Task: estimate the r2SCAN result for an interstitial Mn in p-OSG (SiCOH), CH3/Si = 2/3 (net charge 0, mean of the cells) (remark: not checked against measurements; the glass is a bond-switching model).
Answer: barrier for 10 Å migration out of its deepest site 1.88 eV

Task: estimate the r2SCAN+rVV10 on r2SCAN geometries result for an extra Ir atom in amorphous Zr2Al2O7 (charge 0, mean over cells) (remark: not checked against measurements; a learned potential made the glass).
Answer: barrier for 10 Å migration out of its deepest site 2.37 eV

Q: What does PBEsol on r2SCAN geometries give for an extra Ni atom in amorphous Y2O3 (charge +1, mean over cells) (remark: not checked against measurements; a learned potential made the glass; a lower path may be missing)?
A: The barrier for 10 Å migration out of its deepest site is 2.24 eV.

Task: estimate the DD-PBE0 on r2SCAN geometries result for an extra W atom in organosilicate glass (SiCOH) with CH₂ as a quarter of its bridges (net charge +1, mean of the cells) (remark: not checked against measurements; the glass is a bond-switching model; a lower path may be missing; charge or spin leaves the guest in some cells; an electronic state is unsure; a saddle is unconfirmed).
Answer: barrier for 10 Å migration out of its deepest site 4.18 eV

Task: estimate the HSE06 on r2SCAN geometries result for an extra Mo atom in amorphous TeO2 (charge 0, mean over cells) (remark: not checked against measurements; a learned potential made the glass; a saddle is unconfirmed; a lower path may be missing).
Answer: barrier for 10 Å migration out of its deepest site 4.88 eV

Q: What does r2SCAN give for an added Zn atom in a-Ga₂O₃ (net charge +2, mean of the cells) (remark: not checked against measurements; a learned potential made the glass)?
A: The barrier for 10 Å migration out of its deepest site is 2.68 eV.

Task: estimate the DD-PBE0 on r2SCAN geometries result for an extra Ir atom in organosilicate glass (SiCOH) with one methyl group to each Si (charge +1, mean over cells) (remark: not checked against measurements; the glass is a bond-switching model; a saddle is unconfirmed; a lower path may be missing).
Answer: barrier for 10 Å migration out of its deepest site 2.76 eV

Q: What does DD-PBE0 on r2SCAN geometries give for an added Al atom in a-Y₂Si₂O₇ (net charge +3, mean of the cells) (remark: not checked against measurements; a learned potential made the glass; a lower path may be missing)?
A: The barrier for 10 Å migration out of its deepest site is 3.44 eV.

Task: estimate the r2SCAN+rVV10 on r2SCAN geometries result for an extra Rh atom in amorphous SiO2 of ordinary density, built by bond switching (charge 0, mean over cells) (remark: not checked against measurements; the glass is a bond-switching model).
Answer: barrier for 10 Å migration out of its deepest site 1.23 eV

Task: estimate the r2SCAN+rVV10 on r2SCAN geometries result for an additional Sc atom in organosilicate glass (SiCOH) containing one CH3 group for every three Si (net charge +1, mean of the cells) (remark: not checked against measurements; the glass is a bond-switching model; a saddle is unconfirmed; an electronic state is unsure).
Answer: barrier for 10 Å migration out of its deepest site 2.79 eV

Task: estimate the PBEsol on r2SCAN geometries result for an added Ir atom in a-HfAl₂O₅ (net charge +1, mean of the cells) (remark: not checked against measurements; a learned potential made the glass; may be too low, as a lower state was found; a lower path may be missing; an electronic state is unsure).
Answer: barrier for 10 Å migration out of its deepest site 3.96 eV

Q: What does PBEsol on r2SCAN geometries give for an added Ir atom in a-Nb₂O₅ (net charge +1, mean of the cells) (remark: not checked against measurements; a learned potential made the glass)?
A: The barrier for 10 Å migration out of its deepest site is 2.32 eV.